| Crystal | Symmetry | Method | Result |
|---|---|---|---|
| TaV2C | Cmcm | r²SCAN | DOS near E$_F$ (about ±0.2 eV) 0.383 states/eV per atom |
| V$_5$Au | Cmmm, orthorhombic | HISS | DOS near E$_F$ (about ±0.2 eV) 0.484 states/eV per atom; VRH shear modulus G 71.82 GPa; Hill-averaged Young's modulus 193.8 GPa; Poisson's ratio (Hill) 0.349; polycrystalline P-wave velocity 5.794 km/s; transverse wave speed c$_T$ in a polycrystalline solid 2.788 km/s |
| Fe$_7$Ga | Fm$\bar{3}$m, cubic | PBEsol+SOC | DOS near E$_F$ (about ±0.2 eV) 0.961 states/eV per atom; maximum spin magnetic moment on a single atom 2.440 μ_B; maximum magnitude of the site-projected orbital moment 0.082 μ_B |
| CaAg$_2$Sn | P4/mmm, tetragonal | PBEsol | DOS near E$_F$ (about ±0.2 eV) 0.420 states/eV per atom; VRH shear modulus G 26.19 GPa; Hill-averaged Young's modulus 69.14 GPa; C$_{11}$ 96.31 GPa; C$_{12}$ 42.26 GPa; C$_{13}$ 51.91 GPa |